Calculated properties

| formula | symmetry | case | functional | remark | result |
|---|---|---|---|---|---|
| V_O-2H complex in a-InGaZnO with In:Ga:Zn = 2:3:1 | - | per-site values, averaged | HSE06 (relaxed in HSE06) + transition-state theory with r²SCAN prefactors | a learned potential made the glass; not checked against measurements; in r2SCAN it would probably ionise first at some sites; a larger cell would probably lower r2SCAN's barrier at some sites | log10 of the lowest-barrier reaction rate (per second) from two H on metals to H₂ at 100 °C in charge state 0 -4.7; log10 of the lowest-barrier reaction rate (per second) from two H on metals to H₂ at 250 °C in charge state 0 0.5; log10 of the lowest-barrier reaction rate (per second) from two H on metals to H₂ at 400 °C in charge state 0 3.4 |
| silicon (100) surface, 2×1 dimer reconstruction, with one hydrogen atom on each dimer atom | - | reaction Si-H* + Hf(MeCp)2Me2 → Si-Me* + HfH(MeCp)2Me (Hf(MeCp)2Me2 = dimethylbis(methylcyclopentadienyl)hafnium), 1.18 nm² slab cell, gas phase at 10 Pa | transition-state theory on r²SCAN+rVV10 | this method missed its lab check on sticking probabilities; crowded by its periodic images; with estimated vibrations | log10 of the net rate per site in s⁻¹ at 150 °C, for this reaction in the absence of competing ones -10.6; log10 of the net rate per site in s⁻¹ at 250 °C, for this reaction in the absence of competing ones -9.0; log10 of the net rate per site in s⁻¹ at 350 °C, for this reaction in the absence of competing ones -7.9; log10 of the net rate per site in s⁻¹ at 450 °C, for this reaction in the absence of competing ones -7.1 |
| clean Cu(111) | - | reaction HfCp(NMe2)3 → Hf(NMe2)3* + C5H5* (HfCp(NMe2)3 = (cyclopentadienyl)tris(dimethylamido)hafnium), supercell area of 0.88 nm² | r²SCAN+rVV10 | not checked against measurements | reaction energy from the separated reactants to the adsorbed products, with the surface annealed -1.75 eV |
| clean Ta(110) | - | surface Ta atom (bonded to H and 10 Ta, and to O of the adsorbate; level with the adsorbate-free surface's top heavy atom) beside reacted EtOH (split into C2H5O (on Ta) and H (on Ta)), surface coverage 0.81 nm⁻² | r²SCAN+rVV10 | other products may be lower | tantalum–hydrogen bond length 2.01 Å; shortest Ta–Ta bond length 2.79 Å; longest Ta–Ta bond 3.29 Å; r(Ta_surf–O_ads) 2.20 Å |
| Si(CH₃)₃(N(C(CH₃)(NCH₃))(CH₃)) on Ru(0001) | - | - | rev-vdW-DF2 | - | shortest N–Ru bond length between adsorbate and surface 2.09 Å; shortest C–Ru bond length between adsorbate and surface 2.13 Å; maximum C–N bond distance in the adsorbate 1.55 Å; d_C–C of the adsorbed species 1.53 Å; N–Si bond distance in the adsorbate 1.84 Å; maximum Si–C bond distance in the adsorbate 1.89 Å |
| α-Al2O3 | R-3c | Cl on O's site next to interstitial H, charge 0, C1 symmetry, local vibrational mode: the highest of 3, an asymmetric Al-H-Al stretch | r2SCAN | rough, as the stretch pulls hard on its neighbours | change in harmonic wavenumber upon deuteration at the defect's H site -727.7 cm⁻¹; harmonic frequency ratio r = ω(H)/ω(D) for deuterium substitution of the defect's hydrogen 1.401 |
| amorphous Ga-Zn oxide (Ga:Zn = 1:5) | - | Zn atom (bonded to 3 O; to 4 O without the defect; 2.32 Å from the defect) at an O vacancy (charge +2; the missing O was bonded to 4 Zn; nearest metals Zn at 2.1 Å, Zn at 2.3 Å, Zn at 2.3 Å, Zn at 2.4 Å and Zn at 2.9 Å) | HSE06 on r²SCAN geometries | such values missed their lab check; a learned potential made the glass | ⁶⁷Zn quadrupolar coupling constant C_Q 55.6 MHz |
| V_O defect in the interface region of a-Y₂O₃ on a-SiO₂ | - | 0.7 Å into the amorphous Y2O3 from interface 1, total charge +1, reaction: H in the O vacancy → the vacancy + H on a nearby anion | r2SCAN | one path at one site in one model; the products have a lower arrangement; only H's modes are counted; not checked against measurements | zero-point energy correction to the forward activation energy, with hydrogen -0.067 eV; change in forward barrier height due to zero-point energy, deuterated -0.048 eV; zero-point shift of the backward barrier, protium -0.149 eV; ZPVE correction to the reverse reaction barrier with D -0.105 eV; ΔZPE of reaction for H 0.082 eV; zero-point energy correction to the reaction energy, with deuterium 0.058 eV |
| amorphous SiO2 of low density | - | one Kr atom, at one cell's bottleneck, in a ring of 10 Si and 10 O atoms, centred 2.87 Å from the nearest atom of the undisturbed glass, closest contact Kr to O 3.01 Å | r²SCAN+rVV10 | the glass is a bond-switching model | hop distance over the barrier 6.0 Å; largest net atomic displacement in the glass network on barrier crossing 0.1 Å; energy barrier for that single jump from its higher-energy side at coarser settings 0.26 eV; activation energy for that single hop out of the deeper well (coarser computational settings) 0.31 eV |
| the reaction CHNH* → CH* + NH* on Si-terminated IrSi(011) (axes b < a < c) | - | - | RPBE//rev-vdW-DF2 | - | forward barrier Ea,fwd, referenced to the adsorbed reactant 1.80 eV |
| amorphous InGaZnO₄ (a-InGaZnO₄) | - | Zn atom (bonded to 4 O; 3.66 Å from the defect) at interstitial H (charge +1; as a hydroxyl; nearest metals In at 2.6 Å, In at 2.6 Å, In at 2.8 Å, Ga at 3.3 Å and In at 3.3 Å) | r2SCAN | such values missed their lab check; a learned potential made the glass | ⁶⁷Zn quadrupolar coupling constant C_Q -29.6 MHz; EFG asymmetry parameter η 0.76 |
| gaseous PH2F | - | name: fluorophosphine | r²SCAN-D4//ωB97X-D3(BJ) | not checked against measurements; the ion is at best metastable | electron affinity (adiabatic) -0.24 eV; vertical detachment energy (VDE) of the anion 0.89 eV |
| gaseous ZrCl4 | - | 10 Pa diluted in 100 Pa N₂ | ωB97M(2)//PBE0-D3(BJ) | not checked against measurements | base-10 logarithm of the equilibrium fraction of formula units that are monomeric at 100 °C 0.0; base-10 logarithm of the equilibrium fraction of formula units that are monomeric at 200 °C 0.0; base-10 logarithm of the equilibrium fraction of formula units that are monomeric at 300 °C 0.0; base-10 logarithm of the equilibrium fraction of formula units that are monomeric at 400 °C 0.0 |
| isolated system of one neutral platinum atom and one neutral bismuth atom | - | lowest state found, positive when the dipole vector (− to +) points toward Bi | scalar-relativistic r²SCAN | - | net electric dipole at a pair distance of 0.45 Å -0.45 D; net electric dipole at a pair distance of 0.5 Å 1.27 D; net electric dipole at a pair distance of 0.6 Å 2.35 D; net electric dipole at a pair distance of 0.7 Å 2.53 D; net electric dipole at a pair distance of 0.8 Å 2.67 D; net electric dipole at a pair distance of 0.9 Å 2.74 D |
| bare Cu2O(111) | - | surface O atom (bonded to 3 Cu; level with the surface's top heavy atom; one of 4 alike) | r²SCAN on r²SCAN+rVV10 geometries | another termination may be more stable; the surface is metastable, as it has a lower form | Q_Bader of O (ground state) -1.03 e; Bader charge on O in the core-hole state, including the charge of the hole -0.69 e |
| Hf₀.₅Zr₀.₅O₂ (Pca2₁) doped with Ge at 6.25% of the cation sublattice | - | (001)-oriented film at +1% epitaxial strain, biaxial, one Hf₁₅Zr₁₅Ge₂O₆₄ special quasirandom structure, uniform switching through the Pbcm phase, oxygen ions passing through the cation planes | LDA | not checked against measurements | energy barrier for polarization reversal 160.2 meV per formula unit; E_reversed − E_initial (dopants fixed in place) 0.5 meV per formula unit; Ps along c (ΔP/2) 76.3 μC/cm2 |